First-principles data

When Ba5V3O12F [P6_3/m, hexagonal] (300 K) is calculated with DFT (r2SCAN), the lattice thermal conductivity within one 100 nm grain (a) is 0.94 W/(m K), the lattice thermal conductivity within one 100 nm grain (b) is 0.94 W/(m K) and the lattice thermal conductivity within one 100 nm grain (c) is 1.0 W/(m K). When InVO(PO4) [P-1, triclinic] (300 K) is calculated with r2SCAN+U, the lattice thermal conductivity within one 100 nm grain (a) is 3.4 W/(m K), the lattice thermal conductivity within one 100 nm grain (b) is 4.3 W/(m K) and the lattice thermal conductivity within one 100 nm grain (c) is 3.0 W/(m K). When BaZnBe2(BO3)2F2 [P-3, trigonal] (300 K) is calculated with DFT (r2SCAN), the lattice thermal conductivity within one 100 nm grain (a) is 4.7 W/(m K), the lattice thermal conductivity within one 100 nm grain (b) is 4.7 W/(m K) and the lattice thermal conductivity within one 100 nm grain (c) is 1.7 W/(m K). We ran DFT (r2SCAN) on La6TeO12 [R-3, rhombohedral] (300 K) and found that its lattice thermal conductivity within one 100 nm grain (a) is 2.8 W/(m K), its lattice thermal conductivity within one 100 nm grain (b) is 2.8 W/(m K) and its lattice thermal conductivity within one 100 nm grain (c) is 3.3 W/(m K). We ran r2SCAN+U on SrMn4O8 [C2/m, monoclinic] (300 K) and found that its lattice thermal conductivity within one 100 nm grain (a) is 6.6 W/(m K), its lattice thermal conductivity within one 100 nm grain (b) is 15 W/(m K) and its lattice thermal conductivity within one 100 nm grain (c) is 4.4 W/(m K). When Nd3TaO7 [C222_1, orthorhombic] (600 K) is calculated with DFT (r2SCAN), the lattice thermal conductivity within one 100 nm grain (a) is 1.3 W/(m K), the lattice thermal conductivity within one 100 nm grain (b) is 1.4 W/(m K) and the lattice thermal conductivity within one 100 nm grain (c) is 2.1 W/(m K). When Sr2CaMgSe4 [P2/m, monoclinic] (300 K) is calculated with r2SCAN+rVV10, the lattice thermal conductivity within one 100 nm grain (a) is 2.1 W/(m K), the lattice thermal conductivity within one 100 nm grain (b) is 2.1 W/(m K) and the lattice thermal conductivity within one 100 nm grain (c) is 2.0 W/(m K). When Mn2FeF6 [P4_2/mnm, tetragonal] (300 K) is calculated with r2SCAN+U, the lattice thermal conductivity within one 100 nm grain (a) is 4.3 W/(m K), the lattice thermal conductivity within one 100 nm grain (b) is 4.3 W/(m K) and the lattice thermal conductivity within one 100 nm grain (c) is 5.7 W/(m K). We ran DFT (r2SCAN) on SiP2O7 [P2_1/c, monoclinic] (600 K) and found that its lattice thermal conductivity within one 100 nm grain (a) is 8.9 W/(m K), its lattice thermal conductivity within one 100 nm grain (b) is 6.1 W/(m K) and its lattice thermal conductivity within one 100 nm grain (c) is 7.4 W/(m K). We ran DFT (r2SCAN) on SmAlO3 perovskite (600 K) and found that its lattice thermal conductivity within one 100 nm grain (a) is 3.8 W/(m K), its lattice thermal conductivity within one 100 nm grain (b) is 3.5 W/(m K) and its lattice thermal conductivity within one 100 nm grain (c) is 3.9 W/(m K). When o-SiP (300 K) is calculated with r2SCAN+rVV10, the lattice thermal conductivity within one 100 nm grain (a) is 34 W/(m K), the lattice thermal conductivity within one 100 nm grain (b) is 8.2 W/(m K) and the lattice thermal conductivity within one 100 nm grain (c) is 0.89 W/(m K). We ran r2SCAN+U on EuFeTeO6 [P-31c, trigonal] (300 K) and found that its lattice thermal conductivity within one 100 nm grain (a) is 4.4 W/(m K), its lattice thermal conductivity within one 100 nm grain (b) is 4.4 W/(m K) and its lattice thermal conductivity within one 100 nm grain (c) is 4.1 W/(m K). We ran DFT (r2SCAN) on PbBi2CdO6 [R3] (at 300 K) and found that its lattice thermal conductivity within one 100 nm grain (a) is 2.2 W/(m K), its lattice thermal conductivity within one 100 nm grain (b) is 2.2 W/(m K) and its lattice thermal conductivity within one 100 nm grain (c) is 1.9 W/(m K). We ran DFT (r2SCAN) on ScInO3 [P63/mmc] (at 600 K) and found that its lattice thermal conductivity within one 100 nm grain (a) is 5.6 W/(m K), its lattice thermal conductivity within one 100 nm grain (b) is 5.6 W/(m K) and its lattice thermal conductivity within one 100 nm grain (c) is 3.5 W/(m K). When Sr2SiO4 [Fddd, orthorhombic] (600 K) is calculated with DFT (r2SCAN), the lattice thermal conductivity within one 100 nm grain (a) is 1.9 W/(m K), the lattice thermal conductivity within one 100 nm grain (b) is 2.3 W/(m K) and the lattice thermal conductivity within one 100 nm grain (c) is 2.0 W/(m K). When Y2CBr2 [R-3m, rhombohedral] (600 K) is calculated with r2SCAN+rVV10, the lattice thermal conductivity within one 100 nm grain (a) is 3.6 W/(m K), the lattice thermal conductivity within one 100 nm grain (b) is 3.6 W/(m K) and the lattice thermal conductivity within one 100 nm grain (c) is 0.46 W/(m K). When HgCd2Te3 [Cmc2_1, orthorhombic] (300 K) is calculated with r2SCAN+rVV10, the lattice thermal conductivity within one 100 nm grain (a) is 0.55 W/(m K), the lattice thermal conductivity within one 100 nm grain (b) is 0.56 W/(m K) and the lattice thermal conductivity within one 100 nm grain (c) is 0.65 W/(m K). We ran DFT (r2SCAN) on barylite-2O BaBe2Si2O7 (600 K) and found that its lattice thermal conductivity within one 100 nm grain (a) is 2.5 W/(m K), its lattice thermal conductivity within one 100 nm grain (b) is 2.5 W/(m K) and its lattice thermal conductivity within one 100 nm grain (c) is 2.7 W/(m K). When ScPS4 [P-1, triclinic] (300 K) is calculated with r2SCAN+rVV10, the lattice thermal conductivity within one 100 nm grain (a) is 3.8 W/(m K), the lattice thermal conductivity within one 100 nm grain (b) is 2.6 W/(m K) and the lattice thermal conductivity within one 100 nm grain (c) is 0.74 W/(m K). When CaMnO3 [R-3, rhombohedral] (600 K) is calculated with r2SCAN+U, the lattice thermal conductivity within one 100 nm grain (a) is 4.2 W/(m K), the lattice thermal conductivity within one 100 nm grain (b) is 4.2 W/(m K) and the lattice thermal conductivity within one 100 nm grain (c) is 3.0 W/(m K). We ran DFT (r2SCAN) on BaTaSbO6 [P-31c] (at 600 K) and found that its lattice thermal conductivity within one 100 nm grain (a) is 2.4 W/(m K), its lattice thermal conductivity within one 100 nm grain (b) is 2.4 W/(m K) and its lattice thermal conductivity within one 100 nm grain (c) is 1.1 W/(m K). We ran DFT (r2SCAN) on arsenopyrite-type RuAsS (300 K) and found that its lattice thermal conductivity within one 100 nm grain (a) is 15 W/(m K), its lattice thermal conductivity within one 100 nm grain (b) is 14 W/(m K) and its lattice thermal conductivity within one 100 nm grain (c) is 16 W/(m K). When Ba2CeSbO6 [C2/m, monoclinic] (300 K) is calculated with r2SCAN+U, the lattice thermal conductivity within one 100 nm grain (a) is 1.5 W/(m K), the lattice thermal conductivity within one 100 nm grain (b) is 1.6 W/(m K) and the lattice thermal conductivity within one 100 nm grain (c) is 1.7 W/(m K). When NiFeS4 [P21/c] (at 600 K) is calculated with DFT (r2SCAN), the lattice thermal conductivity within one 100 nm grain (a) is 6.2 W/(m K), the lattice thermal conductivity within one 100 nm grain (b) is 6.5 W/(m K) and the lattice thermal conductivity within one 100 nm grain (c) is 6.4 W/(m K).